DFT results

When Y3MgRhIr2In2 (space group Amm2, #38) is calculated with r2SCAN, the V_zz at the In nucleus is 3.49 ×10²¹ V/m², the EFG asymmetry parameter η at the In site is 0.94, the unsigned quadrupole coupling constant (QCC) of In is 65.2 MHz and the highest nuclear quadrupole resonance frequency of indium is 10.0 MHz.
We ran r2SCAN on Zr2IrGe (space group P21/m, #11) and found that its absorptive part of the interband relative permittivity at 0.5 eV is 55, its absorptive part of the interband relative permittivity at 0.75 eV is 30, its absorptive part of the interband relative permittivity at 1 eV is 29, its absorptive part of the interband relative permittivity at 1.25 eV is 24, its absorptive part of the interband relative permittivity at 1.5 eV is 23 and its absorptive part of the interband relative permittivity at 2 eV is 18.
We ran r2SCAN on TaCrGaC (space group P-3m1, #164) and found that its ⟨ε_2^inter⟩ (800–2500 nm) is 37.
We ran r2SCAN on Sc6AuZn5 (space group Cmmm, #65) and found that its incompressibility is 87 GPa.
When C14H8N6O2 (space group P21/c) is calculated with r2SCAN+rVV10, the first-neighbor distance r(C–H) is 1.08 Å, the first-neighbor distance r(C–N) is 1.32 Å and the first-neighbor distance r(C–O) is 1.36 Å.
When CrMnZn2 (space group Pm, #6) is calculated with r2SCAN, the Cr 3d orbital occupancy per atom is 5.2, the occupied Cr 3d band center relative to the Fermi level is -2.26 eV, the Mn 3d orbital occupancy per atom is 5.7, the occupied Mn 3d band center relative to the Fermi level is -3.17 eV, the Zn 3d orbital occupancy per atom is 10 and the occupied Zn 3d band center relative to the Fermi level is -7.64 eV.
We ran r2SCAN on Ta4AlB10 (space group P6/mmm, #191) and found that its mean atomic volume is 9 Å3/atom.
We ran r2SCAN on La3AsO3 (space group R-3, #148) and found that its electron DOS effective mass is 0.58 m_0, its effective conduction band density of states (300 K) is 1.1e+19 cm^-3, its energy separation to the next conduction band is 0.63 eV, its hole eff. mass is 2.6 m_0, its effective hole mass for density of states calculations is 7.1 m_0 and its effective density of states in the valence band at 300 K is 4.8e+20 cm^-3.
We ran r2SCAN on Rh4Cu3Sb (space group I4/mmm, #139) and found that its N(E_F) with SOC is 1.08 per eV per atom.
We ran r2SCAN on Ca2LaRhO6 (space group P21/c) and found that its density of states at the Fermi energy is 0.16 per eV per atom.
When C20H16CoN6O10 (space group P-1, #2) is calculated with r2SCAN+rVV10, the first-neighbor distance r(O–H) is 0.98 Å, the first-neighbor distance r(N–H) is 1.03 Å, the first-neighbor distance r(C–H) is 1.08 Å, the first-neighbor distance r(C–O) is 1.24 Å, the first-neighbor distance r(C–N) is 1.33 Å and the C–C nearest-neighbor distance is 1.38 Å.
When pre-perovskite PbTiO3 (space group I4/m, #87) is calculated with r2SCAN, the Pb 6s orbital occupancy per atom is 1.8, the VBM-referenced center of mass of the occupied Pb 6s partial DOS is -5.36 eV, the Pb 6p orbital occupancy per atom is 1.0, the VBM-referenced center of mass of the occupied Pb 6p partial DOS is -2.70 eV, the Ti 3d orbital occupancy per atom is 2.0 and the VBM-referenced center of mass of the occupied Ti 3d partial DOS is -3.19 eV.
We ran r2SCAN+rVV10 on Sr2InSbTe5 (space group Cmc21, #36) and found that its first-neighbor distance r(In–Te) is 2.74 Å, its first-neighbor distance r(Sb–Te) is 2.87 Å and its first-neighbor distance r(Sr–Te) is 3.35 Å.
We ran r2SCAN+U on LaAlNpO6 (space group P-31c) and found that its mean atomic volume is 14 Å3/atom.
We ran r2SCAN on WRh2Pd4 (space group C2/m, #12) and found that its average atomic basin volume of tungsten from Bader analysis is 13.3 Å³, its average atomic basin volume of rhodium from Bader analysis is 14.7 Å³ and its average atomic basin volume of palladium from Bader analysis is 14.8 Å³.
When GdWO4Br (space group P-1) is calculated with r2SCAN shifted to the HSE06 gap, the direct absorption edge (α = 1 μm⁻¹) is 4.13 eV, the calculated absorption onset relative to the band gap is 0.46 eV, the direct absorption edge (α = 10 μm⁻¹) is 5.14 eV, the α_direct at λ = 589 nm is 0.00 per μm and the photovoltaic efficiency limit of a 0.5 μm film from direct optical transitions is 0.0 %.
When Ca5Zn2Sb (space group I4/mcm, #140) is calculated with r2SCAN, the 3d-projected local density of states at the Fermi level per eV per calcium atom is 0.64, the 3d-projected local density of states at the Fermi level per eV per zinc atom is 0.007, the 5s-projected local density of states at the Fermi level per eV per antimony atom is 0.008 and the 5p-projected local density of states at the Fermi level per eV per antimony atom is 0.16.
We ran r2SCAN on LaPdAuZn (space group R3m, #160) and found that its V_zz at the La nucleus is -7.36 ×10²¹ V/m², its EFG asymmetry parameter η at the La site is 0.00, its unsigned quadrupole coupling constant (QCC) of La is 36.7 MHz, its highest nuclear quadrupole resonance frequency of lanthanum is 7.86 MHz, its V_zz at the Pd nucleus is 8.75 ×10²¹ V/m² and its EFG asymmetry parameter η at the Pd site is 0.00.
When Sc4Pd3In (space group R-3m, #166) is calculated with r2SCAN, the elastic shear modulus is 36.9 GPa, the Young's modulus (Y) is 99.4 GPa, the Poisson ratio (ν) is 0.35, the D_calc is 6.72 g/cm3, the K is 107 GPa and the universal anisotropy index (5G_V/G_R + K_V/K_R − 6) is 0.10.
We ran r2SCAN+U on Mg30ZnCoO32 (space group P4/mmm, #123) and found that its electron DOS effective mass is 14 m_0, its effective conduction band density of states (300 K) is 1.3e+21 cm^-3, its splitting between the lowest CB and the next like-spin CB is 0.98 eV, its absolute energy difference between the majority- and minority-spin conduction band edges is 1.03 eV, its hole eff. mass is 2.0 m_0 and its effective hole mass for density of states calculations is 2.5 m_0.
We ran r2SCAN on V4WPt5 (space group P4/mmm, #123) and found that its ΔH_f is -0.5 eV per atom.
When C14H4O6 (space group P21/c) is calculated with r2SCAN+rVV10 shifted to the HSE06 gap, the calculated absorption onset relative to the band gap is 0.02 eV, the direct absorption edge (α = 10 μm⁻¹) is 2.54 eV, the α_direct at λ = 589 nm is 0.00 per μm and the photovoltaic efficiency limit of a 0.5 μm film from direct optical transitions is 12.3 %.
When Ta4Mo3 (space group C2/m, #12) is calculated with r2SCAN, the ΔH_f is -0.2 eV per atom.
When Ti9NbAl2 (space group P4/mmm) is calculated with r2SCAN, the density of states at the Fermi energy is 1.14 per eV per atom.